Crystal  Space group  Case  Functional  Remark  Result
TiFe4Pd  F-43m  in the unit cell of ZrFe4Pd  DFT (r2SCAN)  doubtful  lowest optical phonon at the zone centre (negative if imaginary) 111.9 cm⁻¹
Cd3S2Se  Immm  at p = 0.5 GPa  CHGNet 0.3.0 (machine-learned potential)  -  volume 21.7 Å³ per atom
TiIrGe  P-6m2  uniaxially strained by -0.75% along [0001]  DFT-PBEsol  -  density of states within about 0.2 eV of the Fermi level 0.630 states/eV per atom; mean Fermi velocity 4.464 10⁵ m/s; energy relative to the unstrained cell 0.841 meV/atom; uniaxial stress, positive in tension -2.719 GPa
Ca3PbF8  Pm-3m  +1.6% biaxial strain in the (001) plane  DFT-PBEsol  -  static permittivity 12.1
Mo5Cu  P4/mmm  -  DFT-PBEsol  -  resistivity at 300 K 40.6 μΩ cm
Ba2La2O5  C2/m  -  hybrid DFT (HSE06)  -  volume 19.5 Å³ per atom
WRu3Al2  P4/mmm  +2% (100) biaxial strain  DFT (r2SCAN)  -  lattice constant c 9.296 Å; density 10.61 g/cm³; mean distance to the nearest neighbour 2.616 Å; shortest distance from Al to its first shell of neighbours 2.578 Å; longest distance from Al to its first shell of neighbours 3.204 Å; strain normal to the (100) plane -1.797 %
CrV2ScN  P4/mmm  -  DFT-PBEsol  -  volume 12.4 Å³ per atom